Crystal; Symmetry; Case; Functional; Remark; Isotropic ⁹¹Zr hyperfine coupling a [MHz]
monoclinic ZrO2; P21/c; Al on Zr's site next to interstitial F, charge -1, spin 1/2, about C1 symmetry, nucleus: Zr with 7 O at 2.09 to 2.29 Å and 1 F at 2.15 Å, 2.21 Å from the atom with the most spin; DD-PBE0 on HSE06 geometries; "this charge is never the stable one; the isotropic part is numerically unsure by about 3 MHz; the isotropic part lacks core polarization"; 12.7
HfZrO4; Pc; Sr on Hf's site next to W on Hf's site, polar orthorhombic phase, Hf and Zr in alternate (001) planes, charge +1, spin 1/2, about C1 symmetry, nucleus: Zr with 7 O at 2.03 to 2.29 Å, 4.02 Å from the atom with the most spin; PBEsol on HSE06 geometries; "this charge is never the stable one; the isotropic part is numerically unsure by about 3 MHz; the isotropic part lacks core polarization"; -11.4
wurtzite AlN; P63mc, No. 186; zirconium–zirconium defect pair (ZrAl–ZrAl), charge +1, spin 1/2, about Cs symmetry, nucleus: Zr with 4 N at 2.04 to 2.09 Å, part of the defect and with the most spin, mean of 2 alike; PBEsol on HSE06 geometries; "hardly checked against measurements for such a metal; much of the isotropic part may be the PAW potential's error; the isotropic part is numerically unsure by about 3 MHz; the orbital term is left out, and may be large; the isotropic part lacks core polarization"; -6.81
ferroelectric orthorhombic HfO2; -; carbon–zirconium defect pair (CO–ZrHf), charge -1, spin 1/2, on the O site with 4 Hf at a mean 2.18 Å, about C1 symmetry, nucleus: Zr with 6 O at 2.05 to 2.29 Å and 1 C at 2.19 Å, part of the defect, 2.19 Å from the atom with the most spin; PBEsol on HSE06 geometries; "this charge is never the stable one; the isotropic part is numerically unsure by about 3 MHz; the electron may be partly the host's own; the isotropic part lacks core polarization"; -32.5
cubic Y2O3; Ia-3; Si on Y's site next to Zr on Y's site, charge +1, spin 1/2, on the Y site with 6 O at a mean 2.28 Å and the Y site with 6 O at a mean 2.28 Å, about C1 symmetry, nucleus: Zr with 6 O at 2.05 to 2.76 Å, part of the defect and with the most spin; r2SCAN on HSE06 geometries; "hardly checked against measurements for such a metal; this charge is never the stable one; much of the isotropic part may be the PAW potential's error; the isotropic part is numerically unsure by about 3 MHz; the orbital term is left out, and may be large; the isotropic part lacks core polarization; in a test radical the isotropic part was over 25% off the all-electron value"; -127